First-principles data

According to DFT (r2SCAN), half-Heusler MgNiBi (remark: without LO-TO splitting) has a top optical phonon of 227 cm⁻¹. According to PET-MAD-S 1.6+D3(BJ) (machine-learned potential), LiHgP (F$\bar{4}$3m, No. 216) (+1% biaxial strain in the (111) plane) (remark: without LO-TO splitting) has a top optical phonon of 267 cm⁻¹. At the PET-MAD-S 1.6 (machine-learned potential) level, Mg$_3$In$_3$Si$_2$ (Pm, No. 6) (remark: without LO-TO splitting) shows a top optical phonon of 289 cm⁻¹. At the r2SCAN+D3(BJ) level, Ca$_2$ScTaO$_6$ (P4/mmm, No. 123) (remark: without LO-TO splitting) shows a top optical phonon of 849 cm⁻¹.